Computed values

| crystal | symmetry | case | theory | remark | m_e* [m_e] |
|---|---|---|---|---|---|
| trigonal PbLa2I2 | P-3m1 | nanosheet, thickness 1 layer | optB86b-vdW | doubtful: the gap is so narrow that the bands may be inverted | 0.22 |
| Fr5Br2I3 | C2/m | - | SOGGA | - | 0.31 |
| monoclinic ThK4O4 | C2/m | - | r2SCAN+D3(BJ) | - | 0.74 |
| CaHfBr6 | Pmma | - | rVV10 | - | 0.83 |
| BaSrSbI | R3m | - | PBEsol | - | 0.37 |
| monoclinic ordered Mg0.25Hg0.25Zn0.375Cd0.125S | Pm | - | PBEsol | doubtful: it relaxed to a cell whose proportions differ from the given one's by over 8% | 0.13 |
| monoclinic ordered Hf0.75Zr0.25S0.5Se1.5 | Pm | nanosheet, thickness 1 layer | r2SCAN+D3(BJ) | doubtful | 0.41 |
| orthorhombic Y2SSe2 | Immm | - | r2SCAN | - | 0.45 |
| monoclinic Tl2Se5 | C2/m | - | BEEF-vdW | - | 0.18 |
| Al2SiTe | I-42d | - | optB88-vdW | doubtful | 0.36 |
| tetragonal TlHF2 | I4/mcm | - | r2SCAN | - | 0.47 |
| orthorhombic MgTeMoO6 | P2_12_12 | - | optB88-vdW | - | 1.64 |
| monoclinic TiZr2S4Se2 | Cm | nanosheet, 2-layer-thick film | optB88-vdW | doubtful | 0.57 |
| tetragonal Cs2TeI4 | I4/mmm | - | PBEsol | - | 0.49 |
| monoclinic GaCl | C2/m | nanosheet, 4-layer-thick film | r2SCAN+D3(BJ) | - | 0.50 |
| orthorhombic B4AlSb2PAs2 | Imm2 | - | BEEF-vdW | - | 0.31 |
| orthorhombic CaNaClBr2 | Cmcm | - | r2SCAN+D3(BJ) | doubtful | 0.37 |
| LiBaSr3B3N6 | R-3m | - | PBEsol | - | 0.37 |
| monoclinic TlLiCl4 | C2/m | nanosheet, thickness 1 layer | r2SCAN+D4 | - | 0.64 |
| PbCdI4 | C2/m | - | r2SCAN+D3(BJ) | - | 0.42 |
| monoclinic ordered Cs0.4Li0.6At | C2/m | - | r2SCAN | - | 0.26 |
| YGe2NbO6 | Amm2 | - | SOGGA | - | 0.68 |
| Zn2PCl | I-42d | - | PBEsol | - | 0.18 |
| monoclinic TaNaOCl4 | C2/m | nanosheet, thickness 1 layer | MVS | doubtful | 1.07 |
| CsO4Br | I41/amd | - | r2SCAN | - | 0.69 |
| monoclinic ordered Ba0.25Sr0.75PdTe | C2 | - | optB88-vdW | doubtful: the gap is so narrow that the bands may be inverted | 0.48 |
| monoclinic ordered IrAsTe0.5Se0.5 | P2_1 | - | PBEsol | - | 0.67 |
| HfS2 | R-3m | sheet, 1 layer | rVV10 | - | 0.44 |
| monoclinic Cd3Pb4Te3Se4 | Cm | - | r2SCAN | - | 0.28 |
| monoclinic ordered HfS1.5Se0.5 | Pm | nanosheet, thickness 1 layer | MGGAC | doubtful | 0.45 |
| monoclinic Ga3TeSeS | Cm | - | MS1 | - | 0.19 |
| LiBaBiCl6 | P312 | - | PBEsol | - | 0.80 |